Simulation summary

1. bare TiN(100), C atom (bonded to H and 2 C, and to Ti of the surface) of intact adsorbed CoCp(CO)2, coverage 0.86 per nm²: r2SCAN+rVV10 (remark: partly dissociated, with a bond stretched by over 18%) bond length C-H 1.09 Å, bond length C-C 1.44 Å, bond length C-Ti (to the surface) 2.31 Å, height above the adsorbate-free surface's top heavy atom 2.3 Å
2. uncovered (0001) face of ruthenium, C atom (bonded to H, O and C, and to 2 Ru of the surface) of intact adsorbed MeCHO, adsorbate coverage of 0.99 per nm²: r2SCAN+rVV10 (remark: at best metastable, as a reacted form is lower) bond length C-H 1.21 Å, bond length C-O 1.35 Å, bond length C-C 1.51 Å, shortest bond length C-Ru (to the surface) 2.18 Å, longest bond length C-Ru (to the surface) 2.23 Å, height above the adsorbate-free surface's top heavy atom 1.8 Å
3. α-cristobalite SiO2(101) with 2.4 OSiMe3 and 2.4 OH per nm², surface C atom (bonded to 3 H, and to C of the adsorbate; 1.2 Å below the adsorbate-free surface's top heavy atom) beside reacted tBuCOOH (turned into C6H13O2 (with CH3 from the slab, on Si)), coverage 0.61 per nm²: r2SCAN+rVV10 (remark: one of several forms of this termination; other products may be lower) bond length C-H 1.09 Å, bond length C-C (to the adsorbate) 1.52 Å
4. Si(100)-(2×1), with one H on each dimer atom, C atom (in C5H13O2Si; bonded to 2 H, C and Si) of the adsorbed product of the step Si-H* + Si(nPr)(OMe)3 → Si-Si(nPr)(OMe)2* + MeOH, coverage 0.85 per nm²: r2SCAN+rVV10 (remark: the product may have lower forms) bond length C-H 1.10 Å, bond length C-C 1.53 Å, bond length C-Si 1.86 Å, height above the adsorbate-free surface's top heavy atom 3.5 Å
5. bare, unpassivated amorphous InGaZnO4, C atom (in a molecule with no bond to the surface; bonded to H and 3 F) of intact adsorbed CHF3, adsorbate coverage of 0.86 per nm²: r2SCAN+rVV10 (remark: one small patch, and a learned potential made the glass) bond length C-H 1.09 Å, shortest bond length C-F 1.32 Å, longest bond length C-F 1.39 Å, height above the adsorbate-free surface's top heavy atom 0.9 Å
6. β-Si3N4(0001) with 6.0 NH2 and 6.0 NH per nm², C atom (bonded to H, 2 C and Mg; one of 7 alike) of intact adsorbed MgCp2, coverage 0.67 per nm²: r2SCAN+rVV10 (remark: partly dissociated, with a bond stretched by over 18%) bond length C-H 1.08 Å, shortest bond length C-C 1.40 Å, longest bond length C-C 1.42 Å, bond length C-Mg 2.48 Å, height above the adsorbate-free surface's top heavy atom 4.1 Å
7. OH-terminated m-HfO2(-111) (terminal OH: 2.3 nm⁻², bridging OH: 2.3 nm⁻²), C atom (in C5H9O2; bonded to 3 H and C; one of 3 alike) of reacted tBuCOOH (split into C5H9O2 (on Hf) and H (on O)), adsorbate coverage of 0.76 per nm²: r2SCAN+rVV10 (remark: other products may be lower) bond length C-H 1.09 Å, bond length C-C 1.54 Å, height above the adsorbate-free surface's top heavy atom 2.2 Å
8. Mo(110)-(2×1) with 0.5 ML of O in threefold hollow sites, C atom (bonded to 3 H and C; one of 3 alike) of intact adsorbed tBuCOOH, adsorbate coverage of 0.89 per nm²: r2SCAN+rVV10 bond length C-H 1.09 Å, bond length C-C 1.53 Å, height above the adsorbate-free surface's top heavy atom 4.4 Å
9. uncovered (111) face of iridium, C atom (bonded to 2 H, C and Al) of intact adsorbed AlEt3, adsorbate coverage of 0.98 per nm²: r2SCAN+rVV10 (remark: partly dissociated, with a bond stretched by over 18%) bond length C-H 1.10 Å, bond length C-C 1.53 Å, bond length C-Al 1.97 Å, height above the adsorbate-free surface's top heavy atom 3.7 Å
10. gaseous trimethoxy(phenyl)silane (SiPh(OMe)3), C atom (bonded to 3 H and O; one of 3 alike), isolated, in vacuum: r2SCAN+rVV10 bond length C-H 1.09 Å, bond length C-O 1.42 Å
11. bare NiSi(010), in the setting Pnma, whose b is the shortest axis, C atom (bonded to 3 H and N; one of 2 alike) of intact adsorbed SiMe3(NMe2), coverage 0.89 per nm²: r2SCAN+rVV10 (remark: the thin slab distorts; the surface is metastable, as it has a lower form) bond length C-H 1.09 Å, bond length C-N 1.49 Å, height above the adsorbate-free surface's top heavy atom 2.4 Å
12. hydroxylated monoclinic ZrO2 (-111) facet with 4.5 μ-OH groups per nm², C atom (bonded to H and 2 C) of intact adsorbed acetylacetone (enol), adsorbate coverage of 0.75 per nm²: r2SCAN+rVV10 (remark: at best metastable, as a reacted form is lower; a bond of the surface opens) bond length C-H 1.08 Å, shortest bond length C-C 1.35 Å, longest bond length C-C 1.51 Å, height above the adsorbate-free surface's top heavy atom 1.9 Å